Calculated properties

crystal & space group & method & bulk modulus [GPa] \\
\hline
monoclinic Ga2Ag2Te3S & C2 & r²SCAN+rVV10 & 49 \\
hexagonal SnGaV4C2 & P-6m2 & DFT (r2SCAN) & 165 \\
rhombohedral Ga3Co4Zr & R-3m & DFT (r2SCAN) & 161 \\
orthorhombic Zn2Cu3Ca2 & Cmcm & r²SCAN+rVV10 & 67 \\
cubic OsSc2Li & Fm-3m & r²SCAN+rVV10 & 105 \\
tetragonal W4Sn3MnCu24S32 & I-42m & DFT (r2SCAN) & 81 \\
MgMn2Ni9 & P4/mmm & DFT (r2SCAN) & 172 \\
tetragonal Sn3AuSe2 & I4/mmm & r²SCAN+rVV10 & 64 \\